At the PBEsol on HSE06 geometries level, a N–Si defect pair (N(C)–Si(C)) in carbon [Fd-3m] (charge 0, spin 1/2, about Cs symmetry, nucleus: C with 4 C at 1.49 to 1.55 Å, 1.49 Å from the atom with the most spin) shows a carbon-13 contact hyperfine coupling of -8.25 MHz, an axial component b of the carbon-13 hyperfine tensor (A∥ = a + 2b) of 0.95 MHz and a N↑ − N↓ in the atom's Voronoi cell of 0.001 electrons.

At the DD-PBE0 on HSE06 geometries level, a F-on-C substitution complexed with a vanadium-on-Si substitution in 4H-carborundum [P6_3mc] (4H polytype, charge +3, spin 1/2, on the quasi-cubic site of C and the quasi-cubic site of Si, about C1 symmetry, nucleus: C with 3 Si at 1.86 to 1.89 Å and 1 V at 1.91 Å, 1.91 Å from the atom with the most spin) shows a carbon-13 contact hyperfine coupling of -13.4 MHz, an axial component b of the carbon-13 hyperfine tensor (A∥ = a + 2b) of 1.63 MHz and a N↑ − N↓ in the atom's Voronoi cell of -0.008 electrons.